[r2SCAN] tetragonal Al2ZnZr (I4/mmm): magnetic moment = 0.00 μB/atom
[r2SCAN+rVV10] monoclinic Co2I3Cl (P2_1): computed minimum vertical gap between the valence and conduction bands = 1.58 eV
[r2SCAN] perovskite NiLaO3 (R-3c): magnetic moment = 0.00 μB/atom
[HSE06] cubic ZnHgCs2F6 (Fm-3m): computed electronic band gap = 3.78 eV
[r2SCAN] tetragonal LiNaCs2Se4 (I-42m): heat of formation = -1.01 eV/atom
[PBE] NiPtF6 (P-31c): computed electronic band gap = 1.31 eV
[r2SCAN+U] tetragonal Fe3SbAs2O12 (I4_1md): atomic volume = 10.2 Å³/atom
[r2SCAN] Ho5In3 (P63/mcm): heat of formation = -0.51 eV/atom